NiPdGe [P4/nmm]; r2SCAN; modulus of rigidity (G) 58 GPa; modulus of elasticity 157 GPa
CaRhGe3 [I4mm]; r2SCAN; modulus of rigidity (G) 33 GPa; modulus of elasticity 88 GPa
YAl3N4 [Cm]; r2SCAN+rVV10; modulus of rigidity (G) 63 GPa; modulus of elasticity 167 GPa
Ag$_{8}$BiTe$_{6}$ [R-3]; r2SCAN+rVV10; modulus of rigidity (G) 12 GPa; modulus of elasticity 32 GPa